CrFe5Tl2 (space group I4/mmm) | GGA-PBEsol | v_t (polycrystal): 2.208 km/s | Debye temperature from elastic constants: 306.9 K
tetragonal Hf1 N5 Ti4 (space group I4/mmm, #139) | GFN1-xTB (tight binding) | K_0: 223 GPa
tetragonal Be1 C1 N2 (space group I4̄2d, #122), (001) plane strained biaxially by +1.5%, remaining dimensions unchanged | r²SCAN | computed E_g: 4.9 eV
monoclinic Ga3 Sb1 Se4 Te2 (space group Cm, #8), +1.6% strain along the [100] axis, no transverse cell relaxation | GGA-PBEsol | E_strained − E_unstrained: 1.049 meV atom⁻¹ | uniaxial normal stress (compression negative): 0.818 GPa
orthorhombic Cu1 Mo1 O4 (space group Cmcm, #63) | WC (remark: doubtful: it includes the strain energy of another functional's geometry) | formation energy: -1.5 eV atom⁻¹; vs measured: Cu1 Mo1 O4 (P-1): formation enthalpy = -1.63 eV/atom (298 K)
tetragonal Ga1 Mn2 N1 Ru1 (space group P4/mmm, #123) | rMS-RPBEl | formation energy: -0.1 eV atom⁻¹
CsPbBr3 (space group Cmcm), -2% uniaxial strain along [100] | revPBE0 | computed E_g: 4.5 eV
HfAgZn6 (space group P4/mmm) | PET-MAD-S 1.6 (machine-learned potential) | volume per atom: 15 A^3/atom
hexagonal Mo2 Ta1 (space group P6₃/mmc, #194) | GGA-PBEsol | K_0: 247 GPa
orthorhombic Ba1 Pb4 Te5 (space group Immm, #71) | r²SCAN (remark: doubtful) | directionally averaged hole effective mass (harmonic mean): 0.190 m_e
TiV2W (space group Immm) | GGA-PBEsol | v_t (polycrystal): 2.677 km/s | Debye temperature from elastic constants: 367.5 K
tetragonal Bi2 Eu2 O1 Yb2 (space group I4/mmm, #139), +4.5% equibiaxial strain in (001) | GGA-PBEsol (remark: 4f moments left out) | spin polarization near E_F: 98.27 % | highest spin magnetic moment among all atomic sites: 6.626 μ_B | E_strained − E_unstrained: 35.16 meV atom⁻¹ | average in-plane stress (tensile positive): 4.565 GPa
tetragonal Cu1 Ru4 Sb3 Sr2 (space group P4̄m2, #115) | SevenNet-l3i5 (machine-learned potential) | formation energy: -0.3 eV atom⁻¹
Cu2ZnGeTe4 (space group Aem2) | MACE-MPA-0 (machine-learned potential) | volume per atom: 28 A^3/atom
tetragonal Ba2 Ca1 Ru1 Se6 (space group I4/m, #87) | r²SCAN | volume per atom: 28 A^3/atom
trigonal Ge1 S1 Sc2 (space group P3m1, #156) | r²SCAN | formation energy: -1.4 eV atom⁻¹